Calculated properties

* Ti4Sn2N [I4/mmm]: r2SCAN states at Fermi level with spin-orbit coupling 0.74 per eV per atom
* Cu2 F6 Pt1 [C2/c]: r²SCAN+U+rVV10 states at Fermi level with spin-orbit coupling 0.27 per eV per atom
* Bi1 Sn3 Ta12 [Pmmm]: r2SCAN states at Fermi level with spin-orbit coupling 1.01 per eV per atom
* Al6 Hf1 V1 [P4/mmm]: r2SCAN states at Fermi level with spin-orbit coupling 0.26 per eV per atom, cohesive energy with spin-orbit coupling 4.39 eV/atom
* Hf2 Ru3 Sn1 [P4/mmm]: r2SCAN states at Fermi level with spin-orbit coupling 0.21 per eV per atom
* Ga1 S2 Sc6 Te3 [C2/m]: r2SCAN states at Fermi level with spin-orbit coupling 0.48 per eV per atom
* F6 Fr2 Mg1 Na1 [Fm-3m]: r2SCAN states at Fermi level with spin-orbit coupling 1.11 per eV per atom
* Bi2 Cu1 Y1 [P4/nmm]: r²SCAN+rVV10 states at Fermi level with spin-orbit coupling 0.30 per eV per atom